Calculated properties

Calculations on Ti3WCN3 (P4/mmm) with hybrid DFT (HSE06) yield a formation enthalpy of -1.2 eV per atom.
Calculations on RuLaSrBaO6 (R3) with hybrid DFT (HSE06) (remark: not the ground state) yield a lowest optical-branch frequency at the BZ center (negative for an imaginary mode) of 83.44 cm-1.
With HSEsol, we obtain for ordered Hg0.25Zn0.75S0.5Se0.5 (P3m1) a computed VBM–CBM gap of 1.7 eV.
With HSE03, we obtain for 2H-SiC (P63mc) (+2.4% uniaxial strain along [1-100], other dimensions held) a computed direct band gap of 4.629 eV. When unstrained SiC (3C, F-43m) is measured, the smallest direct gap is 5.8 eV (X5v-X1c critical point transition, assigned with band calculation, reflectivity).
With WC, we obtain for ordered AlAs0.6P0.4 (R3m) (remark: doubtful: it includes the strain energy of another functional's geometry) a formation enthalpy of -0.5 eV per atom.
With DD-PBE0+SOC, we obtain for Lu4PbBaO8 (Amm2) (+3% biaxial strain in the (001) plane, other dimensions held) a computed direct band gap of 4.385 eV.
With DFT (LDA), we obtain for CuTi (Cmmm) a density of states within about 0.4 eV of the Fermi energy of 1.077 states/eV per atom.
With DFT-PBEsol, we obtain for PbB2GeO6 (R-3) an ε(0) of 16.
With DFT (r2SCAN), we obtain for PdFe (I41/amd) (+1% biaxial strain in the (001) plane) a density of states within about 0.2 eV of the Fermi energy of 0.900 states/eV per atom, an avg. Fermi velocity v_F of 3.164 10⁵ m/s, a DOS spin polarization near E_F of -72.22 %, a largest single-site spin moment (m_max) of 3.277 Bohr magnetons, a strain energy E_s of 1.478 meV atom⁻¹ and a ⟨σ_∥⟩ (tension positive) of 1.831 GPa. As measured, unstrained PdFe (P4/mmm) has an ordered moment of 2.9 μB (for Fe, neutron diffraction).
Calculations on TaRuP (F-43m) with DFT-PBEsol yield a formation enthalpy of -0.5 eV per atom.
Calculations on Sn4CuPd2 (R-3m) (at 4 GPa) with r2SCAN+SOC yield an atomic volume of 20 A^3/atom.
With r2SCAN+SOC, we obtain for V5Pb (Cmmm) (remark: doubtful: it includes the strain energy of another functional's geometry) a formation enthalpy of 0.1 eV per atom.
Calculations on CuAl2-type In2Cu (I4/mcm) with AM05 yield an atomic volume of 19 A^3/atom.
Calculations on Pb6CdSe7 (I4/mmm) (-1% biaxial strain in the (110) plane) with ωB97X (remark: doubtful: the k-mesh, or the interpolation on it, may be too coarse) yield a computed VBM–CBM gap of 7.5 eV.
With DFT-PBEsol, we obtain for Al2Pt3Ni5 (Pm) a density of states within about 0.4 eV of the Fermi energy of 1.175 states/eV per atom, an arithmetic mean of the Voigt and Reuss shear moduli of 73.21 GPa, a modulus of elasticity (Hill average) of 198.0 GPa, a largest normal-mode wavenumber at the simulation cell's Brillouin-zone center of 334.4 cm-1, an alloy formation enthalpy from the I4/m parent compounds Ni4Al and Pt4Al of -56.44 meV atom⁻¹ and a Poisson's ratio ν_H in the Hill approximation of 0.352.
With BEEF-vdW, we obtain for ordered In0.8Al0.2P0.4Sb0.6 (R3m) a stiffness matrix element C44 of 19.87 GPa, a Poisson's ratio ν_H in the Hill approximation of 0.281, a calculated Vickers hardness (empirical relation) of 3.347 GPa, a polycrystalline longitudinal elastic wave velocity v_l of 3.890 km/s, an isotropic aggregate V_S of 2.147 km/s and a Debye temperature Θ_D from the average sound velocity of 225.4 K.
With DFT-PBEsol, we obtain for Ti2Pt2PbSi (R3m) a Debye temperature Θ_D from the average sound velocity of 294.4 K.
Calculations on La2AuAl7 (P4mm) with DFT (r2SCAN) (remark: doubtful: the average over energy may be far from the value at the Fermi level itself, and can even change the other way) yield a density of states within about 0.2 eV of the Fermi energy of 0.359 states/eV per atom.
With hybrid DFT (HSE06), we obtain for TiCu3 (Pmmn) (-3% uniaxial strain along [010]) a computed VBM–CBM gap of 0.0 eV.
Calculations on ZnCd2MgSO3 (Pm) with hybrid DFT (HSE06) yield an avg. distance from O to its 4 NNs of 2.117 angstrom and an avg. distance from S to its 4 NNs of 2.399 angstrom.
Calculations on AlHf2Ge2 (C2/m) with PET-OMAD-S (machine-learned potential) yield an atomic volume of 17 A^3/atom.
With DFT-PBEsol, we obtain for SnAlY (P-6m2) a lowest optical-branch frequency at the BZ center (negative for an imaginary mode) of -47.73 cm-1.
With DFT-PBEsol, we obtain for CdLiRbSeS (C2221) an electron effective mass of 0.20 m_0.
With PET-OMat-S (machine-learned potential), we obtain for ordered NbAs0.25P0.75 (C2) (-0.75% biaxial strain in the (001) plane) a strain energy E_s of 2.364 meV atom⁻¹ and a ⟨σ_∥⟩ (tension positive) of -3.090 GPa.